Simulation summary

formula, space group, system, functional, remark, substitution energy E_sub [eV]
Ca3WO6, R-3, "S substituting for O (site 2 of 2), 1 in 24", r2SCAN meta-GGA, -, 3.0
tetragonal CaZrIr4Si4, P4/mmm, "Bi(Si) (site 2 of 2), 1/16 substitution", HSE06 hybrid DFT, doubtful: it includes the strain energy of another functional's geometry, 3.0
hexagonal V3S4, P63/m, "P(S) (4-fold site), 1/16 substitution", OFR2, doubtful: it includes the strain energy of another functional's geometry, 1.2
cubic Ba2ScZrO6, Fm-3m, "S(O), 1/18 substitution", DFT (PBEsol), -, 3.0